Computed values

| formula | system | method | remark | result |
|---|---|---|---|---|
| orthorhombic Pca2₁ ZrO2 | film orientation (001), biaxial strain +2%, domain state: single, tensor axes: 1 = long axis, 3 = P direction from the fluorite reference | PBEsol | not checked against measurements | substrate-clamped piezoelectric constant d33,f in the out-of-plane direction -6.59 pm/V |
| reaction Ta(N(CH3)2)2(NH2)* → Ta(N(CH3)2)2(NH)* + H* on N-terminated ε-TaN(10-11) | - | rev-vdW-DF2 | - | d(N–H) at the transition state for the bond being cleaved 1.32 Å; ν‡ (magnitude of the imaginary frequency, fixed slab) 1512 cm-1; net atomic Bader charges summed over the adsorbate in the transition state -0.06 e; ZPE correction to the forward barrier -0.17 eV |
| glassy Si2N2O | reaction Si-O + NH3 → Si-NH2 + H-O of one molecule with one Si-O bond, one bond selected for low E_TS, r = 1.63 Å, θ(Si–O–Si) = 122°, nearest neighbors of attacked Si: 3 O and 1 N, of leaving O: 2 Si | rev-vdW-DF2 on r²SCAN+rVV10 geometries | barely checked against measurements; a learned potential made the glass; probably about 0.2 eV too low, to judge by coupled cluster on molecules; the attacked bond doesn't fully break | E(TS) − E(free molecule) − E(empty glass) 0.47 eV; activation energy relative to the molecule's lowest-energy state next to the bond 1.44 eV |
| In-Zn-O in the amorphous phase (In:Zn at. ratio 1:3) | In atom (bonded to 6 O; 2.81 Å from the defect) at interstitial H (charge +1; as a hydroxyl; nearest metals Zn at 2.1 Å, Zn at 2.4 Å, In at 2.6 Å, In at 2.7 Å and Zn at 2.7 Å) | r2SCAN | such values missed their lab check, which had only other elements; a learned potential made the glass; includes a lasting rearrangement of the glass | ¹¹⁵In nuclear quadrupole coupling constant (C_Q) -207 MHz; quadrupole asymmetry parameter η 0.34 |
| gaseous YCl2(NEtMe) | name: dichloro(ethylmethylamido)yttrium | ωB97X-D3(BJ) | - | energy of zero-point vibrations 3.058 eV |
| atomic Ni adsorbed on Ni/Si-terminated NiSi(111) | - | rev-vdW-DF2 | - | minimum adsorbate–surface Ni–Si distance 2.20 Å; shortest nickel-nickel bond from adsorbate to surface 2.44 Å |
| scission of surface-bound Al(CH3)3Cl into surface-bound Al(CH3)2Cl and CH3 on the Al/Sc termination of Al3Sc(111) | - | harmonic transition-state theory on r²SCAN+rVV10//rev-vdW-DF2 | the same calculation in rev-vdW-DF2 missed its lab check on barriers | log₁₀(k_−1/s⁻¹), reverse step, per site with θ = 1 for each reacting adsorbate, T = 300 °C 2.7 |
| amorphous InGaZnO4 (cooled at 270 K/ps) | metal atom (of those within 4 Å) whose 1s level changes most at interstitial H (charge +1) | HSE06 ΔSCF on r²SCAN geometries | not checked against measurements; a learned potential made the glass; some sites include a lasting rearrangement of the glass | 1σ width of the Ga 2p core-level shift (CLS) distribution for the 12 sites where that species is Ga 0.23 eV; 1σ width of the In 3d core-level shift (CLS) distribution for the 8 sites where that species is In 0.28 eV; 1σ width of the Zn 2p core-level shift (CLS) distribution for the 12 sites where that species is Zn 0.31 eV |